* TlHgCl2 (space group I4/mmm): r2SCAN+rVV10 formation energy per atom -0.9 eV per atom
* Mn4NF5 (space group C2): r2SCAN+U formation energy per atom -2.2 eV per atom
* β-Mn2V2O7 (space group C2/m): r2SCAN+U formation energy per atom -2.3 eV per atom
* MnU2O6 (space group Immm): r2SCAN+U formation energy per atom -3.3 eV per atom
* LiAlF4 (space group I41md): DFT (r2SCAN) formation energy per atom -3.6 eV per atom
* RbOsTaO6 (space group Imma): r2SCAN+rVV10 formation energy per atom -2.1 eV per atom
* beta-cristobalite SiO2 (space group I-42d): DFT (PBE) formation energy per atom -2.8 eV per atom; vs observed: SiO2 (α-quartz): formation enthalpy = -910.7 kJ/mol (298 K, assessed for consistency with phase equilibria)
* GdTh2Sb3 (space group P6_3/mmc): r2SCAN+rVV10 formation energy per atom -1.1 eV per atom
* EuZn (space group Pm-3m): DFT (r2SCAN) formation energy per atom -0.3 eV per atom
* K2PtP4 (space group C2/m): DFT (r2SCAN) formation energy per atom -0.5 eV per atom
* Ca(OH)2·2H2O (space group Cm): r2SCAN+rVV10 formation energy per atom -1.5 eV per atom
* Fe3V2O8 (space group C2/m): DFT (r2SCAN) formation energy per atom -2.1 eV per atom
* CeCu3Co4O12 (space group Im-3): r2SCAN+U formation energy per atom -1.4 eV per atom
* Sm4O4BrCl3 (space group P4mm): DFT (PBE) formation energy per atom -3.0 eV per atom
* MgCrO4 (space group Cmcm): DFT (PBE) formation energy per atom -2.2 eV per atom; vs observed: MgCrO4 (phase not stated): formation enthalpy = -318.3 kcal/mol, or -2.3 eV/atom
* CsDyS2 (space group P6_3/mmc): r2SCAN+rVV10 formation energy per atom -2.2 eV per atom
* KAuO2 (space group Cmce): DFT (r2SCAN) formation energy per atom -0.9 eV per atom
* Ba3Fe2O8 (space group C2/m): r2SCAN+U formation energy per atom -2.1 eV per atom
* EuB2O3F2 (space group Pnma): DFT (r2SCAN) formation energy per atom -3.1 eV per atom
* Cs2BiO2I (space group C2/m): r2SCANh formation energy per atom -1.4 eV per atom
* SrHo2O4 (space group Pnma): hybrid DFT (HSE06) formation energy per atom -3.5 eV per atom
* SrV2O6 (space group C2/m), without spin polarization: DFT (r2SCAN) formation energy per atom -2.8 eV per atom
* Li5FeN2 (space group P6/mmm): DFT (r2SCAN) formation energy per atom -0.4 eV per atom
* Li20Co11O32 (space group C2): r2SCAN+U formation energy per atom -1.6 eV per atom
* Ti3Mn8Al5 (space group I4/mmm): DFT (r2SCAN) formation energy per atom -0.3 eV per atom
* CeTi2N4 (space group Cmcm): DFT (PBE) formation energy per atom -1.4 eV per atom
* CaRe2O6 (space group Pmc21): DFT (r2SCAN) formation energy per atom -2.1 eV per atom
* Zn3V4(PO4)6 (space group P-1): r2SCAN+U formation energy per atom -2.5 eV per atom
* Na5InS4 (space group Pmn2_1): DFT (r2SCAN) formation energy per atom -1.2 eV per atom
* CuZnGa4S8 (space group P1): DFT (r2SCAN) formation energy per atom -0.8 eV per atom
* Pb2PtI6 (space group P2_1/c): r2SCAN+rVV10 formation energy per atom -0.5 eV per atom
* CsGeF5 (space group R-3c): DFT (PBE) formation energy per atom -2.6 eV per atom